First-principles data

Crystal & System & Method & Remark & Result & experiment \\
\hline
BN(110) (F$\bar{4}$3m)/AlSb(110) (F$\bar{4}$3m) heterointerface & - & r²SCAN+rVV10 with HSE06 band edges & - & VBO (BN − AlSb) -2.53 eV; CBO (BN − AlSb) 1.71 eV & - \\
Ni$_{3}$Ir/Al$_{2}$O$_{3}$ & - & r²SCAN with HSE06 band edges & a learned potential made the glass; doubtful & Φ$_{Bp}$ 3.934 eV & - \\
Ba$_{x}$Pb$_{1-x}$ZrO$_{3}$ (x = 0.5)/LaScO$_{3}$ heterojunction, (001) orientation, at the in-plane lattice constant of LaScO$_{3}$ & - & a dielectric-dependent hybrid with spin–orbit coupling & - & VBO (Ba$_{0.5}$Pb$_{0.5}$ZrO$_{3}$ − LaScO$_{3}$) 0.525 eV; calculated band gap E$_{g}$ of Ba$_{0.5}$Pb$_{0.5}$ZrO$_{3}$ 4.037 eV; calculated band gap E$_{g}$ of LaScO$_{3}$ 6.168 eV & - \\
Li on Si(111) & - & r²SCAN with HSE06 band edges & - & Φ$_{Bn}$ 0.25 eV; Φ$_{Bp}$ 0.87 eV & - \\
vertical ZrSeS/PtSeS heterostructure of monolayers & - & HSE06 with r²SCAN's spin-orbit shift & - & calculated band gap E$_{g}$ of PtSeS 2.111 eV; calculated band gap E$_{g}$ of ZrSeS 1.376 eV & - \\
nitrogen replacing silicon at the interface between CoSi$_{2}$(110) and Si(110) & at a coverage of 1.59 × 10¹⁴ atoms cm⁻² & r²SCAN & another sort of site lies lower; a lone dopant may differ; an idealized interface; this method failed its lab check & electron Schottky barrier height shift, doped minus undoped 0.06 eV & - \\
crystalline TiAlN2 on amorphous HfO2 with 4.5 O/nm² between them & - & r²SCAN & a learned potential made the glass; this method failed its lab check & Φ$_{m}$,eff 4.737 eV & - \\
PbS(100) (Fm$\bar{3}$m)/CdS(100) (F$\bar{4}$3m) stack & - & r²SCAN+rVV10 & - & work of separation per unit area 0.64 J m⁻²; minimum interfacial distance 2.64 Å; dipole-induced potential shift at the interface -0.39 eV & - \\
Co(0001) on ZnAl2O4(001) (spinel structure) & - & r²SCAN+rVV10 with HSE06 band edges & - & Φ$_{Bn}$ 2.56 eV & - \\
W(110) on ZnO(11−20) (wurtzite structure) & - & r²SCAN+rVV10 with HSE06 band edges & - & Φ$_{Bn}$ -0.17 eV & W on ZnO: Schottky barrier for electrons = 0.49 eV ((0001) face, UV ozone cleaned, air exposed; ideality factor 3.2, I-V) \\
Pnma Ca2Ge(011) on I41/amd TiO2(101) & - & r²SCAN+rVV10 with HSE06 band edges & - & VBO (Ca$_{2}$Ge − TiO$_{2}$) 2.95 eV; CBO (Ca$_{2}$Ge − TiO$_{2}$) 0.05 eV & - \\
P-4m2 CdZnTe2(001) [zincblende (100)] on C2/m As2Te3(201) & - & r²SCAN+rVV10 & - & work of separation per unit area 0.23 J m⁻²; minimum interfacial distance 2.74 Å; dipole-induced potential shift at the interface 0.48 eV & - \\